amorphous HfO2 with 6.7 F per nm², C atom (bonded to 2 H, C and Al; C-C 1.54 Å, C-Al 1.96 Å) of intact adsorbed AlEt3, coverage 0.84 per nm² by r2SCAN on r2SCAN+rVV10 geometries (remark: one small patch, and a learned potential made the glass; the surface is metastable, as it has a lower form) → ground-state partial charge on C from Bader analysis -0.68 e, Bader charge on core-ionised C, counting the hole's positive charge -1.32 e, extra electrons in the adsorbate's Bader volumes with the core hole relative to the ground state (overestimate of charge transfer) 0.12
hydroxylated monoclinic ZrO2(-111), with 4.5 bridging OH per nm², C atom (in C6H17HfN2O; bonded to 3 H and C; one of 2 alike) of the adsorbed product of the step O-Hf(NEtMe)3* + H2O → O-Hf(NEtMe)2(OH)* + HNEtMe (earlier: Hf(NEtMe)4 binds at O-H and loses NEtMe as HNEtMe), coverage 0.75 per nm² by r2SCAN on r2SCAN+rVV10 geometries (remark: the product may have lower forms) → ground-state partial charge on C from Bader analysis 0.00 e, Bader charge on core-ionised C, counting the hole's positive charge -1.11 e, extra electrons in the adsorbate's Bader volumes with the core hole relative to the ground state (overestimate of charge transfer) 0.12
amorphous SiO₂ with a surface OH density of 4.1 nm⁻², C atom (in C2H7O2Si; bonded to 3 H and Si) of the adsorbed product of the step O-SiMe(OMe)2* + H2O → O-SiMe(OH)(OMe)* + MeOH (earlier: SiMe(OMe)3 binds at O-H and loses OMe as MeOH), adsorption density 0.69 nm⁻² by r2SCAN on r2SCAN+rVV10 geometries (remark: one small patch, and a learned potential made the glass; the surface is metastable, as it has a lower form; the product may have lower forms) → ground-state partial charge on C from Bader analysis -0.81 e, Bader charge on core-ionised C, counting the hole's positive charge -1.41 e, extra electrons in the adsorbate's Bader volumes with the core hole relative to the ground state (overestimate of charge transfer) 0.08
4H-carborundum, Fe interstitial (Feᵢ), 4H, q = -2 by r2SCAN → C Bader charge averaged over 4 atoms located 2.0 Å from the center of the defect -2.71 e, Si Bader charge averaged over 6 atoms located 2.2 Å from the center of the defect 2.63 e, C Bader charge averaged over 5 atoms located 3.6 Å from the center of the defect -2.75 e, Si Bader charge averaged over 3 atoms located 3.8 Å from the center of the defect 2.77 e
adsorbate-free Cu(111), C atom (in C3H9Si; bonded to 3 H and Si; one of 3 alike) of the adsorbed product of the step SiHMe3 → SiMe3* + H*, adsorption density 1.14 nm⁻² by r2SCAN on r2SCAN+rVV10 geometries (remark: the product may have lower forms) → ground-state partial charge on C from Bader analysis -0.72 e, Bader charge on core-ionised C, counting the hole's positive charge -1.39 e, extra electrons in the adsorbate's Bader volumes with the core hole relative to the ground state (overestimate of charge transfer) 0.48